Computed values

MgS0.0625Se0.9375/InP on InP(110) by HSE06 with spin–orbit coupling → hole barrier from MgS$_{0.0625}$Se$_{0.9375}$ into InP -1.414 eV, calculated E$_g$(MgS$_{0.0625}$Se$_{0.9375}$) 3.556 eV, calculated E$_g$(InP) 1.384 eV
β-(Al$_{0.25}$Ga$_{0.75}$)$_2$O$_3$/β-Al$_{0.75}$In$_{0.25}$GaO$_3$, (010) orientation, at the in-plane lattice constant of β-Al$_{0.75}$In$_{0.25}$GaO$_3$ by a dielectric-dependent hybrid with spin–orbit coupling (remark: this method failed a lab check: barrier for holes) → hole barrier from β-(Al0.25Ga0.75)2O3 into β-Al0.75In0.25GaO3 0.048 eV
CdSe0.25Te0.75/InSb on InSb(110) by HSE06 with spin–orbit coupling → hole barrier from CdSe$_{0.25}$Te$_{0.75}$ into InSb -0.779 eV, calculated E$_g$(CdSe$_{0.25}$Te$_{0.75}$) 1.034 eV, calculated E$_g$(InSb) 0.077 eV
barium titanate/Ba$_{0.5}$Ca$_{0.5}$Zr$_{0.75}$Ti$_{0.25}$O$_3$, (001) orientation, at the in-plane lattice constant of Ba$_{0.5}$Ca$_{0.5}$Zr$_{0.75}$Ti$_{0.25}$O$_3$ by a dielectric-dependent hybrid with spin–orbit coupling → hole barrier from BaTiO$_3$ into Ba$_{0.5}$Ca$_{0.5}$Zr$_{0.75}$Ti$_{0.25}$O$_3$ 0.747 eV, calculated E$_g$(BaTiO$_3$) 3.095 eV, calculated E$_g$(Ba$_{0.5}$Ca$_{0.5}$Zr$_{0.75}$Ti$_{0.25}$O$_3$) 4.582 eV
β-(In$_{0.125}$Ga$_{0.875}$)$_2$O$_3$/β-AlGaO$_3$, (−201) orientation, at the in-plane lattice constant of β-Ga$_2$O$_3$ by a dielectric-dependent hybrid with spin–orbit coupling (remark: this method failed a lab check: barrier for holes) → hole barrier from β-(In0.125Ga0.875)2O3 into β-AlGaO3 0.298 eV
strontium titanate/barium titanate, (001) orientation, at the in-plane lattice constant of SrTiO$_3$ by a dielectric-dependent hybrid with spin–orbit coupling → hole barrier from SrTiO$_3$ into BaTiO$_3$ -0.069 eV, calculated E$_g$(SrTiO$_3$) 3.447 eV, calculated E$_g$(BaTiO$_3$) 3.203 eV; vs measured: the interface of SrTiO3 with BaTiO3: valence band offset 0 eV (in size)
germanium/Zn$_{0.875}$Cd$_{0.125}$S$_{0.1875}$Se$_{0.8125}$, (110) orientation, at the in-plane lattice constant of Ge by HSE06 with spin–orbit coupling → hole barrier from Ge into Zn$_{0.875}$Cd$_{0.125}$S$_{0.1875}$Se$_{0.8125}$ 1.576 eV, calculated E$_g$(Ge) 0.716 eV, calculated E$_g$(Zn$_{0.875}$Cd$_{0.125}$S$_{0.1875}$Se$_{0.8125}$) 2.265 eV
strontium hafnate/SrZr$_{0.5}$Ti$_{0.5}$O$_3$, (001) orientation, at the in-plane lattice constant of SrHfO$_3$ by a dielectric-dependent hybrid with spin–orbit coupling → hole barrier from SrHfO$_3$ into SrZr$_{0.5}$Ti$_{0.5}$O$_3$ -0.372 eV, calculated E$_g$(SrHfO$_3$) 6.437 eV, calculated E$_g$(SrZr$_{0.5}$Ti$_{0.5}$O$_3$) 4.427 eV
β-Al1.25Ga0.75O3/β-Ga2O3 on β-Al0.75Ga1.25O3(010) by a dielectric-dependent hybrid with spin–orbit coupling (remark: this method failed a lab check: barrier for holes) → hole barrier from β-Al$_{1.25}$Ga$_{0.75}$O$_3$ into β-Ga$_2$O$_3$ -0.067 eV
KTa$_{0.25}$Nb$_{0.75}$O$_3$/LaGa$_{0.25}$Sc$_{0.75}$O$_3$, (001) orientation, at the in-plane lattice constant of LaGa$_{0.25}$Sc$_{0.75}$O$_3$ by a dielectric-dependent hybrid with spin–orbit coupling → hole barrier from KTa$_{0.25}$Nb$_{0.75}$O$_3$ into LaGa$_{0.25}$Sc$_{0.75}$O$_3$ 0.175 eV, calculated E$_g$(KTa$_{0.25}$Nb$_{0.75}$O$_3$) 2.980 eV, calculated E$_g$(LaGa$_{0.25}$Sc$_{0.75}$O$_3$) 6.390 eV
CdS$_{0.6875}$Se$_{0.0625}$Te$_{0.25}$/gallium antimonide, (110) orientation, at the in-plane lattice constant of GaSb by HSE06 with spin–orbit coupling → hole barrier from CdS$_{0.6875}$Se$_{0.0625}$Te$_{0.25}$ into GaSb -1.358 eV, calculated E$_g$(CdS$_{0.6875}$Se$_{0.0625}$Te$_{0.25}$) 1.368 eV, calculated E$_g$(GaSb) 0.593 eV
GaAs/Hg0.125Zn0.125Mg0.75S on GaAs(110) by HSE06 with spin–orbit coupling → hole barrier from GaAs into Hg$_{0.125}$Zn$_{0.125}$Mg$_{0.75}$S 2.008 eV, calculated E$_g$(GaAs) 1.304 eV, calculated E$_g$(Hg$_{0.125}$Zn$_{0.125}$Mg$_{0.75}$S) 3.322 eV